First-principles data

HSE06 gives tin incorporated on the lanthanum sublattice in A-type La₂O₃ (net spin 0 μB at charge +1 and 1 μB at charge 0, in a metastable form at charge 0) (remark: one charge is never the lowest (negative U); the host also self-traps holes; such energies were too low in their lab check) a vertical emission energy if radiative (hole capture at charge 0) of 1.31 eV.
DD-r2SCAN predicts that nickel at an interstitial site adjacent to a substitutional tin atom in Si (net spin 1 μB at charge +1 and 0 μB at charge 0) (remark: the pair isn't bound at some charges; such values missed their lab check) has a vertical emission energy if radiative (electron capture at charge +1) of 0.97 eV, a vertical photoionization energy (electron release from charge 0) of 1.13 eV and a vertical photoionization energy (hole release from charge +1) of 0.18 eV.
r2SCAN gives tantalum incorporated on the hafnium sublattice adjacent to nitrogen incorporated on the oxygen sublattice in monoclinic HfO₂ [P2₁/c] (on the O site with 3 Hf neighbours at a mean 2.08 Å, net spin 1 μB at charge +3 and 0 μB at charge +2, in a metastable form at charge +3) (remark: one charge is never the lowest (negative U); the pair isn't bound at some charges; such energies were too low in their lab check) a vertical emission energy if radiative (electron capture at charge +3) of 2.77 eV.
HISS predicts that As on Si's site next to Cl on C's site in 4H-SiC [P63mc] (on the hexagonal site of Si and the quasi-cubic site of C, net spin 1 μB at charge +3 and 0 μB at charge +2) (remark: the pair isn't bound at some charges; such values missed their lab check) has a vertical emission energy if radiative (electron capture at charge +3) of 1.93 eV, a vertical photoionization energy (electron release from charge +2) of 3.09 eV, a vertical emission energy if radiative (hole capture at charge +2) of 0.59 eV and a vertical photoionization energy (hole release from charge +3) of 1.75 eV.
HSE06 predicts that the oxygen vacancy adjacent to magnesium incorporated on the indium sublattice in c-In₂O₃ (on the In site with 6 O neighbours at a mean 2.19 Å, net spin 1 μB at charge +2 and 0 μB at charge +1, in a metastable form at charge +1) (remark: such energies were too low in their lab check) has a vertical emission energy if radiative (electron capture at charge +2) of 1.01 eV.
HISS predicts that copper incorporated on the zinc sublattice in zinc-blende ZnS [F4̄3m] (net spin 1 μB at charge 0 and 0 μB at charge -1) (remark: such values missed their lab check) has a vertical emission energy if radiative (electron capture at charge 0) of 2.42 eV, a vertical photoionization energy (electron release from charge -1) of 2.98 eV, a vertical emission energy if radiative (hole capture at charge -1) of 0.94 eV and a vertical photoionization energy (hole release from charge 0) of 1.51 eV.
HSE06 predicts that the nitrogen vacancy adjacent to iron incorporated on the gallium sublattice in GaN (net spin 5 μB at charge +3 and 4 μB at charge +2, in a metastable form at charge +3) (remark: one charge would lose its carrier to a band; such energies were too low in their lab check) has a vertical emission energy if radiative (electron capture at charge +3) of 2.87 eV and a vertical photoionization energy (hole release from charge +3) of 0.34 eV.
HSE06 predicts that a vacancy of Al in rhombohedral LaAlO3 [R-3c] (net spin 1 μB at charge 0 and 0 μB at charge -1) (remark: the same atoms are lower as another defect; one charge is never the lowest (negative U); such energies were too low in their lab check) has a vertical emission energy if radiative (electron capture at charge 0) of 2.71 eV and a vertical photoionization energy (hole release from charge 0) of 2.75 eV.